DFT results

According to GGA-PBE, LiPt6Pd in P4/mmm has a density of states N(E) averaged over approximately E_F ± 0.4 eV of 1.068 states/eV per atom.

According to LDA, substitutional Sn on the Hf site (site 1 of 2) in ordered Hf0.5Zr0.5N in P4/nmm (doped with 12.5% tin) has a density of states N(E) averaged over approximately E_F ± 0.4 eV of 0.298 states/eV per atom.

According to r²SCAN, MgHfB4 in Pmmm has a density of states N(E) averaged over approximately E_F ± 0.4 eV of 0.200 states/eV per atom.

According to r²SCAN, a neutral S-on-Se antisite defect in YbTlSSe in R3m (28-atom supercell) has a density of states N(E) averaged over approximately E_F ± 0.4 eV of 1.264 states/eV per atom.

According to r²SCAN, substitutional Zr on the Ti site (site 1 of 3) in Ti5CN4 in R-3m (doped with 20% zirconium) has a density of states N(E) averaged over approximately E_F ± 0.4 eV of 0.362 states/eV per atom.

According to LDA, substitutional Ta on the Zr site in ordered Hf0.2Zr0.4Ti0.4N in C2/m (doped with 16.7% tantalum) has a density of states N(E) averaged over approximately E_F ± 0.4 eV of 0.381 states/eV per atom.

According to PBE+D3(BJ), Sn2S2SeTe in P3m1 has a density of states N(E) averaged over approximately E_F ± 0.4 eV of 0.259 states/eV per atom.

At the GGA-PBE level, InBi in P4/nmm shows a density of states N(E) averaged over approximately E_F ± 0.4 eV of 0.385 states/eV per atom.

At the RPBE level, CSi3 in R-3 (remark: doubtful) shows a density of states N(E) averaged over approximately E_F ± 0.4 eV of 0.147 states/eV per atom.

At the GGA-PBE level, AgSe in F-43m shows a density of states N(E) averaged over approximately E_F ± 0.4 eV of 0.861 states/eV per atom.

According to r²SCAN, substitutional Au on the Ni site in CoNi2Al3 in P-3m1 (doped with 25% gold) has a density of states N(E) averaged over approximately E_F ± 0.4 eV of 0.536 states/eV per atom.

At the LDA level, the neutral W vacancy (site 2 of 3) in TaW3GeSi7 in Cm (36-atom supercell) shows a density of states N(E) averaged over approximately E_F ± 0.4 eV of 0.234 states/eV per atom.